First-principles data

[r2SCAN] RbAuBr4 [P2_1/c, no. 14], (001) surface plane, t_film = 17.5 Å: electron affinity = 5.4 eV
[r2SCAN] MnSe2O5 [C2/c, no. 15], (001) surface plane, t_film = 5.1 Å: electron affinity = 2.8 eV
[vdW-DF3-opt1] alpha-Li2O, (110) surface plane, t_film = 4.9 Å: electron affinity = 1.9 eV
[r2SCAN] KLi2AcBi2 [P-3m1, no. 164], (11-20) surface plane, t_film = 4.9 Å: electron affinity = 2.3 eV
[rev-vdW-DF2] Li4BaAs2 [R-3m], (10-11) surface, 11.4 Å film: electron affinity = 2.3 eV
[r²SCAN+rVV10] PbAt2 [R-3m, no. 166], 2D sheet, number of layers: 3: electron affinity = 3.8 eV
[PBEsol] Ga8Te3Se5, sheet (remark: doubtful): electron affinity = 4.0 eV
[r2SCAN] MgCd2Zn2S5 [Imm2, no. 44], (010) surface plane, t_film = 7.9 Å: electron affinity = 3.8 eV
[HSE06] La6PtSe5 [C2/m, no. 12], (010) surface plane, t_film = 6.4 Å (remark: doubtful: this k-mesh is coarse for a metal): electron affinity = 2.5 eV
[r²SCAN+D4] Cd2ZnS2Te [Imm2, no. 44], (100) surface plane, t_film = 4.1 Å: electron affinity = 3.4 eV
[HSE06] Pt3TeS4Se, 2D sheet (remark: doubtful): electron affinity = 3.8 eV
[r²SCAN+D3(BJ)] GeP [P-3m1], sheet, 3 layers: electron affinity = 4.6 eV
[LDA] Pb4O2SBr2 [C2/m, no. 12], (010) surface plane, t_film = 6.1 Å: electron affinity = 3.7 eV
[PBEsol] Li2CdSiS4 [I-4, no. 82], (100) surface plane, t_film = 14.0 Å: electron affinity = 3.0 eV
[HSE06] In3SeF7, 2D sheet (remark: doubtful): electron affinity = 4.0 eV
[PBEsol] MgLaCuP2 [P3m1], (11-20) surface, 4.1 Å film: electron affinity = 2.7 eV